When trigonal KAgTeF6 (No. 143) is calculated with r2SCAN shifted to the HSE06 gap, the refractive index extrapolated to infinite wavelength is 1.62, the optical permittivity ε_opt is 2.63, the refractive index at 589 nm is 1.64, the long-wavelength Δn is 0.076, the Δn at 589 nm is 0.084 and the Abbe no. is 43.
We ran r2SCAN+rVV10 shifted to the HSE06 gap on monoclinic UI3Cl (No. 12) and found that its refractive index extrapolated to infinite wavelength is 2.21, its optical permittivity ε_opt is 4.87, its refractive index at 589 nm is 2.43, its long-wavelength Δn is 0.121, its Δn at 589 nm is 0.173 and its photon energy hν at the 1 per micron onset of direct absorption is 2.21 eV.
We ran r2SCAN+rVV10 shifted to the HSE06 gap on monoclinic Ba4SiBr4 (No. 12) and found that its refractive index extrapolated to infinite wavelength is 2.48, its optical permittivity ε_opt is 6.13, its refractive index at 589 nm is 2.28, its long-wavelength Δn is 0.298, its Δn at 589 nm is 0.321 and its photon energy hν at the 1 per micron onset of direct absorption is 1.11 eV.
We ran r2SCAN shifted to the HSE06 gap on Li2HP3O9 (P1) and found that its refractive index extrapolated to infinite wavelength is 1.59, its optical permittivity ε_opt is 2.54, its refractive index at 589 nm is 1.60, its long-wavelength Δn is 0.025, its Δn at 589 nm is 0.025 and its Abbe no. is 87.
When triclinic C15H12F2O2 (No. 2) is calculated with r2SCAN+rVV10 shifted to the HSE06 gap, the refractive index extrapolated to infinite wavelength is 1.74, the optical permittivity ε_opt is 3.04, the refractive index at 589 nm is 1.79, the long-wavelength Δn is 0.240, the Δn at 589 nm is 0.269 and the Abbe no. is 20.
When RaPb3Br8 (Pm-3m) is calculated with r2SCAN+rVV10 shifted to the HSE06 gap, the refractive index extrapolated to infinite wavelength is 2.14, the optical permittivity ε_opt is 4.57, the refractive index at 589 nm is 2.23, the Abbe no. is 16, the photon energy hν at the 1 per micron onset of direct absorption is 3.82 eV and the computed onset–gap separation (E_onset − E_gap) is 0.25 eV.
We ran r2SCAN shifted to the HSE06 gap on cubic Cs2ZnFe(CN)6 (No. 225) and found that its refractive index extrapolated to infinite wavelength is 1.75, its optical permittivity ε_opt is 3.06, its refractive index at 589 nm is 1.78, its Abbe no. is 41, its photon energy hν at the 1 per micron onset of direct absorption is 6.16 eV and its computed onset–gap separation (E_onset − E_gap) is 0.21 eV.
When rhombohedral KLuSe2 (No. 166) is calculated with r2SCAN+rVV10 shifted to the HSE06 gap, the refractive index extrapolated to infinite wavelength is 2.28, the optical permittivity ε_opt is 5.20, the refractive index at 589 nm is 2.41, the long-wavelength Δn is 0.114, the Δn at 589 nm is 0.153 and the Abbe no. is 13.
We ran r2SCAN+rVV10 shifted to the HSE06 gap on tetragonal Tl2GeCl4 (No. 139) and found that its refractive index extrapolated to infinite wavelength is 2.30, its optical permittivity ε_opt is 5.30, its refractive index at 589 nm is 2.64, its long-wavelength Δn is 0.109, its Δn at 589 nm is 0.436 and its photon energy hν at the 1 per micron onset of direct absorption is 1.95 eV.
When orthorhombic BaCrO4 (No. 63) is calculated with r2SCAN shifted to the HSE06 gap, the refractive index extrapolated to infinite wavelength is 1.91, the optical permittivity ε_opt is 3.67, the refractive index at 589 nm is 1.98, the long-wavelength Δn is 0.077, the Δn at 589 nm is 0.086 and the Abbe no. is 20. Experimentally, BaCrO4 (hashemite, Pnma) has a refractive index of 1.96 (at 589 nm, orthorhombic).
When rhombohedral CsMgH3 (No. 166) is calculated with r2SCAN shifted to the HSE06 gap, the refractive index extrapolated to infinite wavelength is 1.81, the optical permittivity ε_opt is 3.29, the refractive index at 589 nm is 1.86, the long-wavelength Δn is 0.003, the Δn at 589 nm is 0.003 and the Abbe no. is 24.
We ran r2SCAN shifted to the HSE06 gap on monoclinic Gd3Lu13O24 (No. 5) and found that its refractive index extrapolated to infinite wavelength is 1.94, its optical permittivity ε_opt is 3.75, its refractive index at 589 nm is 1.96, its long-wavelength Δn is 0.002, its Δn at 589 nm is 0.002 and its Abbe no. is 47.